DFT results

Q: What does vdW-DF3-opt1 give for a S-on-C substitution in monoclinic La2Ru2CGe2 (space group C2/m) (on 1 of 4 sublattice sites)?
A: The density of states within about 0.4 eV of the Fermi level is 0.553 states/eV per atom.

Q: What does HSEsol give for hexagonal Ti3Nb2Ge3 (space group P63/mcm)?
A: The density of states within about 0.4 eV of the Fermi level is 0.512 states/eV per atom.